With PBEsol on r2SCAN geometries, we obtain for one impact of a neutral 6.8 eV Xe atom on clean (111) surface of platinum (incident angle 45° (0° = normal), undeflected path 1.08 Å from one Pt and 1.87 Å from a second, both in the topmost layer, sample at 0 K, frame with the highest force on the projectile) (remark: not checked against measurements; one trajectory, not a mean) a potential energy relative to the slab at rest and the projectile at infinity of 2.23 eV.